{"compound": "TiRuSi", "space_group": "I4mm", "method": "r²SCAN+D3(BJ)-ATM", "DOS near E_F (about ±0.2 eV) [states/eV per atom]": 0.669, "⟨v_F⟩ [10⁵ m/s]": 2.619, "orientationally averaged unscreened plasma frequency [eV]": 3.275, "bare in-plane plasma frequency ω_p,ab [eV]": 3.071, "ħω_p,c [eV]": 3.651, "ρ × λ (directional average) [10⁻¹⁶ Ω m²]": 16.20}
{"compound": "HfCo2ZnGe2", "space_group": "P-3m1", "method": "vdW-DF2", "DOS near E_F (about ±0.2 eV) [states/eV per atom]": 0.828}
{"compound": "MoNiAl2", "space_group": "Fm-3m", "method": "DFT-LDA", "DOS near E_F (about ±0.2 eV) [states/eV per atom]": 0.856, "⟨v_F⟩ [10⁵ m/s]": 4.013}
{"compound": "VW2CN2", "space_group": "C2", "system": "at 5 GPa", "method": "DFT (PBEsol)", "DOS near E_F (about ±0.2 eV) [states/eV per atom]": 0.340}
{"compound": "WAl", "space_group": "Pmma", "system": "on the lattice of WIr", "method": "r²SCAN+D3(BJ)", "DOS near E_F (about ±0.2 eV) [states/eV per atom]": 0.475, "⟨v_F⟩ [10⁵ m/s]": 6.112}
{"compound": "TiTaNb2", "space_group": "Pmmm", "system": "on the lattice of TiTaW2", "method": "MS-PBEl", "DOS near E_F (about ±0.2 eV) [states/eV per atom]": 1.444, "⟨v_F⟩ [10⁵ m/s]": 4.456}
{"compound": "Ag2CuSiTe4", "space_group": "I-42m", "system": "+3% uniaxial strain along [001]", "method": "r2SCAN meta-GGA", "DOS near E_F (about ±0.2 eV) [states/eV per atom]": 0.451, "energy relative to the unstrained structure [meV atom⁻¹]": 2.539, "applied uniaxial stress (σ > 0 for tension) [GPa]": 1.050}
{"compound": "Ca2Ni", "space_group": "I4/mcm", "method": "HSE06 hybrid DFT", "DOS near E_F (about ±0.2 eV) [states/eV per atom]": 0.464}
{"compound": "Zr2Ag3", "space_group": "P4/nmm", "system": "+2% biaxial strain in the (100) plane", "method": "DFT (PBEsol)", "DOS near E_F (about ±0.2 eV) [states/eV per atom]": 0.588, "mean in-plane stress σ_∥ (positive = tensile) [GPa]": 1.537}
{"compound": "Fe2PtPd", "space_group": "P4/mmm", "system": "+1.6% biaxial strain in the (001) plane", "method": "HLE17", "DOS near E_F (about ±0.2 eV) [states/eV per atom]": 0.834, "⟨v_F⟩ [10⁵ m/s]": 3.681, "spin polarisation of the electronic states near the Fermi level [%]": -75.77, "maximum local spin moment [Bohr magnetons]": 3.173}
{"compound": "Mg2SbN", "space_group": "R-3m", "system": "on the lattice of Mg2BiN", "method": "r2SCAN meta-GGA", "DOS near E_F (about ±0.2 eV) [states/eV per atom]": 0.111}
{"compound": "Mo2Co3Cu", "space_group": "P-6m2", "method": "AM05", "DOS near E_F (about ±0.2 eV) [states/eV per atom]": 1.099, "spin polarisation of the electronic states near the Fermi level [%]": -2.98, "maximum local spin moment [Bohr magnetons]": 0.812}
{"compound": "V4FeW3", "space_group": "Im-3m", "method": "WC", "DOS near E_F (about ±0.2 eV) [states/eV per atom]": 0.544}
{"compound": "MoOBr2I2", "space_group": "C2/m", "method": "MS-PBEl", "DOS near E_F (about ±0.2 eV) [states/eV per atom]": 0.293}
{"compound": "NbPdAl", "space_group": "P63/mmc", "system": "on the lattice of NbPdGa", "method": "mBEEF", "DOS near E_F (about ±0.2 eV) [states/eV per atom]": 0.650}
{"compound": "Rh2In2Sn", "space_group": "P-3m1", "system": "+3% biaxial strain in the (0001) plane, other dimensions held", "method": "optB86b-vdW", "DOS near E_F (about ±0.2 eV) [states/eV per atom]": 0.564, "energy relative to the unstrained structure [meV atom⁻¹]": 27.83, "mean in-plane stress σ_∥ (positive = tensile) [GPa]": 7.181}
{"compound": "LuRu", "space_group": "Pm-3m", "method": "OFR2", "DOS near E_F (about ±0.2 eV) [states/eV per atom]": 1.036, "⟨v_F⟩ [10⁵ m/s]": 4.893, "orientationally averaged unscreened plasma frequency [eV]": 7.218, "ρ × λ (directional average) [10⁻¹⁶ Ω m²]": 6.762}
{"compound": "Nb3Ta2Mo2", "space_group": "R-3m", "method": "HSE06 hybrid DFT", "DOS near E_F (about ±0.2 eV) [states/eV per atom]": 0.790}
{"compound": "Sc2Rh4ZnGa", "space_group": "P4/mmm", "method": "r2SCAN meta-GGA", "DOS near E_F (about ±0.2 eV) [states/eV per atom]": 0.307}
{"compound": "AuSnSb", "space_group": "P3m1", "system": "at 3 GPa", "method": "DFT (PBEsol)", "DOS near E_F (about ±0.2 eV) [states/eV per atom]": 0.419, "⟨v_F⟩ [10⁵ m/s]": 11.59}
{"compound": "rock-salt cadmium monoxide", "system": "on the lattice of CaO", "method": "r2SCAN meta-GGA", "DOS near E_F (about ±0.2 eV) [states/eV per atom]": 0.076}
{"compound": "ScZrAl4", "space_group": "F-43m", "method": "DFT (PBEsol)", "DOS near E_F (about ±0.2 eV) [states/eV per atom]": 0.399, "orientationally averaged unscreened plasma frequency [eV]": 2.666, "ρ × λ (directional average) [10⁻¹⁶ Ω m²]": 26.13}
{"compound": "Zr2AuAg", "space_group": "I4/mmm", "method": "HSE06 hybrid DFT", "DOS near E_F (about ±0.2 eV) [states/eV per atom]": 0.900, "⟨v_F⟩ [10⁵ m/s]": 5.531}
{"compound": "Ge2MnSe4", "space_group": "R-3m", "method": "r2SCAN meta-GGA", "DOS near E_F (about ±0.2 eV) [states/eV per atom]": 0.381, "spin polarisation of the electronic states near the Fermi level [%]": 49.28, "maximum local spin moment [Bohr magnetons]": 3.922}